Computed values

- SrCa₂Ag in #99: DFT (r2SCAN) density 3.145 g/cm³, mean distance to the nearest neighbour 3.410 Å, lattice constant a 3.856 Å, lattice constant c 9.789 Å, mean distance from the Ag site to its 8 nearest neighbours 3.294 Å
- Zr₂AuZn in #99: DFT (r2SCAN) density 9.553 g/cm³, mean distance to the nearest neighbour 2.860 Å, lattice constant a 3.450 Å, lattice constant c 6.496 Å, mean distance from the Zn site to its 9 nearest neighbours 2.872 Å
- NaLaSnO4 in P4/nmm: DFT (r2SCAN) density 5.614 g/cm³, mean distance to the nearest neighbour 2.122 Å, lattice constant a 3.797 Å, lattice constant c 14.14 Å, mean distance from the Sn site to its 5 nearest neighbours 2.002 Å
- LaYIn₂Sc₄Te₄ in #107: DFT (r2SCAN) density 5.828 g/cm³, mean distance to the nearest neighbour 3.035 Å, lattice constant a 6.280 Å, lattice constant c 16.58 Å, mean distance from Y to its 5 nearest neighbours 3.317 Å, mean distance from La to its 5 nearest neighbours 3.342 Å
- Ca5SSe4 in Immm: DFT (r2SCAN) density 3.568 g/cm³, mean distance to the nearest neighbour 2.924 Å, lattice constant a 4.160 Å, lattice constant b 5.892 Å, lattice constant c 20.82 Å, mean distance from the Ca site to its 6 nearest neighbours 2.944 Å
- NaPS in #11: DFT (r2SCAN) density 2.138 g/cm³, mean distance to the nearest neighbour 2.297 Å, lattice constant a 5.713 Å, lattice constant b 3.623 Å, β of the conventional cell 96.54 °, mean distance from the Na site to its 4 nearest neighbours 2.833 Å
- MgPdO3 in R-3: DFT (r2SCAN) density 5.649 g/cm³, mean distance to the nearest neighbour 1.997 Å, lattice constant a 5.135 Å, lattice constant c 13.80 Å, mean distance from the Mg site to its 6 nearest neighbours 2.095 Å
- Cu₂InGaO₄ in #10: DFT (r2SCAN) density 6.325 g/cm³, mean distance to the nearest neighbour 1.900 Å, lattice constant a 5.469 Å, lattice constant b 3.136 Å, lattice constant c 6.043 Å, β of the conventional cell 107.9 °
- Ca₂HFCl₂ in #115: DFT (r2SCAN) density 2.797 g/cm³, mean distance to the nearest neighbour 2.530 Å, lattice constant a 3.847 Å, lattice constant c 6.864 Å, mean distance from the Ca site to its 4 nearest neighbours 2.331 Å
- PdPtSi in #216: DFT (r2SCAN) density 11.87 g/cm³, mean distance to the nearest neighbour 2.465 Å, lattice constant a 5.693 Å, mean distance from the Pd site to its 4 nearest neighbours 2.465 Å
- InAl₇N₅AsP₂ in #6: DFT (r2SCAN) density 3.653 g/cm³, mean distance to the nearest neighbour 2.016 Å, lattice constant a 6.003 Å, lattice constant b 3.453 Å, lattice constant c 11.20 Å, β of the conventional cell 90.30 °
- Mg2Zn4S2Te3Se in C2: DFT (r2SCAN) density 4.513 g/cm³, mean distance to the nearest neighbour 2.491 Å, lattice constant a 5.917 Å, lattice constant b 17.58 Å, lattice constant c 5.915 Å, β of the conventional cell 90.39 °
- ZrGe2C3 in Imm2: DFT (PBEsol) density 5.661 g/cm³, mean distance to the nearest neighbour 2.013 Å, lattice constant a 3.320 Å, lattice constant b 10.22 Å, lattice constant c 4.710 Å, mean distance from the Ge site to its 4 nearest neighbours 1.998 Å
- Cd2Sn2SSe3 in P3m1: hybrid DFT (HSE06) density 4.760 g/cm³, mean distance to the nearest neighbour 2.693 Å, lattice constant a 4.239 Å, lattice constant c 16.39 Å, mean distance from the Sn site to its 4 nearest neighbours 2.928 Å
- In6Al2N5As3 in Cm: DFT (r2SCAN) density 5.991 g/cm³, mean distance to the nearest neighbour 2.178 Å, lattice constant a 12.47 Å, lattice constant b 3.625 Å, lattice constant c 13.01 Å, β of the conventional cell 102.1 °
- MgLaIr₂Ge₂ in #164: DFT (r2SCAN) density 10.17 g/cm³, mean distance to the nearest neighbour 2.665 Å, lattice constant a 4.314 Å, lattice constant c 7.018 Å, mean distance from the Ir site to its 7 nearest neighbours 2.605 Å